DFT results

amorphous InGaZnO4 of low density (4.75 g/cm³), In atom (bonded to 5 O; 3.65 Å from the defect) at interstitial H (charge +1; as a hydroxyl; nearest metals Ga at 2.6 Å, In at 2.8 Å, Ga at 2.9 Å, Zn at 3.0 Å and Zn at 3.4 Å) by LAK on r2SCAN geometries (remark: such values missed their lab check, which had only other elements; a learned potential made the glass; the sign means little, as η is near 1) → quadrupole coupling constant C_Q of ¹¹⁵In 265 MHz
the reaction cyclo[C(C(CH2)(CH3))CHCHC(CH3)CHCH]* → cyclo[C(C(CH2)2)CHCHC(CH3)CHCH]* + H* on Ru(10-15) by rev-vdW-DF2 → C–H distance in the transition state, breaking bond 1.48 Å, magnitude of the imaginary frequency at the transition state in the rigid-slab approximation 767 1/cm, net QTAIM charge on the adsorbate in the transition state -0.70 e, zero-point vibrational energy correction to the forward reaction barrier -0.20 eV
In-Ga-Zn oxide (amorphous, 3:2:1 metal atomic ratio), O atom (bonded to 2 In and 1 Ga at 1.84 to 2.18 Å), defect-free, quenched sample 2 by LAK on r2SCAN geometries (remark: such values missed their lab check; a learned potential made the glass) → ¹⁷O quadrupole coupling C_Q (eQV_zz/h) 6.13 MHz
reaction Ir(EtCp)(CO)* → Ir(CO)* + (EtCp)* on Ir(111) by RPBE//rev-vdW-DF2 → activation energy from the adsorbed reactant 1.19 eV
reaction MoF$_{4}$Cl(g) → MoF$_{4}$(g) + Cl(g) by PBE0-D3(BJ)//ωB97X-D3(BJ) (remark: not checked against measurements) → BDE(0 K) 2.65 eV
thermal ALD of Ni2Si on Ni-terminated δ-Ni2Si(100) (axes b < a < c) from Ni(tmeda)Cl2, then Si2Cl6, then H2, doses: 10 Pa for 2 s then 100 Pa for 10 s then 100 Pa for 10 s, with 5 s purges, tmeda: tetramethylethylenediamine by a mean-field microkinetic model on RPBE//rev-vdW-DF2 (worse than guessing on published processes) (remark: this model missed its lab check; growth from the precursor alone may be false; the model has no sink for the precursor's carbon, so any that stays limits growth; the precursor may be bound too weakly, as this method favours another spin; no growth of Ni2Si; that may be false, as this functional puts deposition too far uphill; not yet steady) → net number of Ni atoms deposited per unit area per cycle at 100 °C 0.075 atoms/nm², net number of Si atoms deposited per unit area per cycle at 100 °C 0.00 atoms/nm²
Mg-Hf co-doped wurtzite GaN with 16.7% Mg and 16.7% Hf on the cation sites, (0001) film at +2% biaxial strain, one quasi-random Ga32Mg8Hf8N48 cell, single domain by DFT-LDA (remark: not checked against measurements) → piezoelectric tensor component e$_{33}$ 2.46 C/m2, piezoelectric tensor component e$_{31}$ -0.41 C/m2, piezoelectric tensor component e$_{15}$ -0.19 C/m2, thin-film piezoelectric stress constant e31,f (clamped) -1.73 C/m2
transition state of the gas-phase addition Nb((CH3)3CN)(N(CH3)2)3 + HCl → Nb((CH3)3CNH)(N(CH3)2)3Cl, singlet path by ωB97X-D3(BJ) → H···Cl separation in the bond undergoing cleavage 1.50 Å, Mayer bond order (MBO) of the H–Cl bond being broken 0.64, incipient Nb–Cl bond distance 3.63 Å, forming-bond Nb-Cl Mayer BO 0.17, incipient H–N bond distance 1.39 Å, forming-bond H-N Mayer BO 0.27
H/Si(001)-(2×1) (fully covered apart from the reacting sites), band of the symmetric B-H stretch of BH2 bonded to two Si (one mode per cell) at the reacting site after the step B2H6(g) → BH3* + BH3(g) (at the two atoms of one dimer (bare Si and bare Si)), 2.4 nm² cell by DFT (PBEsol) (remark: the product may have lower forms) → harmonic frequency 2455 1/cm
the reactant complex of the gas-phase ligand exchange WF6 + AlH(CH3)2 → WHF5 + Al(CH3)2F, singlet by ωB97X-D3(BJ) → entropy relative to the separated reactants at 298 K and 1 bar -134.2 J/(mol K), net Hirshfeld charge on the first reactant moiety 0.20 e
dmap adsorbed on Si-terminated NiSi2(111), dmap: 1-dimethylamino-2-propoxide by optB88-vdW//rev-vdW-DF2 (remark: the same calculation in rev-vdW-DF2 missed its lab check) → formation energy referenced to gas-phase CH$_{4}$, H$_{2}$O, NH$_{3}$ and H$_{2}$ 2.47 eV
gas-phase bond cleavage in GeH$_{2}$(OH)$_{2}$⁻ yielding GeH(OH)$_{2}$ + H⁻ by ωB97M-V//ωB97X-D3(BJ) (remark: not checked against measurements; the ion is at best metastable) → dissociation energy at 0 K 2.10 eV
gaseous IrOI, name: iodooxoiridium by PBE0-D3(BJ)//ωB97X-D3(BJ) (remark: a ground state's spin is unsure) → relative electronic energy of the triplet (singlet = 0) -0.02 eV
conversion of adsorbed CH$_{3}$C(O)CHC(CH$_{2}$)O and adsorbed oxygen into adsorbed CH$_{2}$C(O)CHC(CH$_{2}$)O and adsorbed OH on Ni(111) by rev-vdW-DF2 (remark: this method missed its lab check; the barrier may be too low, as DFT didn't follow the whole path) → reaction barrier referenced to the separately adsorbed reactants 0.99 eV
host In-O bond close to the interface of an amorphous Al$_{2}$O$_{3}$ film on amorphous InGaZnO$_{4}$, 3.3 Å into the amorphous InGaZnO4 from interface 2, total charge 0, reaction: In-O + HF → In-F + H-O by HISS (remark: one path at one site in one model; the start was held apart, and is no minimum; the start is hardly a minimum; the path dips below its start; not checked against measurements) → energy of the initial state with respect to the neutral site plus free HF 0.13 eV
amorphous SiO2 with 4.1 OH per nm², etch step (*O)2Si(OH)2 + H2O(g) + H2O(g) → (*O)Si(OH)3 + *OH + H2O(g) (H2O breaking the Si-O back bond, with a second H2O as the proton's relay; once the site has reacted with 1 H2O), at the Si that starts bonded to O at 1.61, O at 1.63, O at 1.63 and O at 1.63 Å, whose 1.63 Å bond breaks, 1.45 nm² cell by r2SCAN+rVV10 (remark: one patch of a glass that a learned potential made; one site of one small amorphous model; the surface is metastable, as it has a lower form; charges from the smooth valence density) → net atomic charge of the reacting Si in the TS from Bader analysis 3.22 e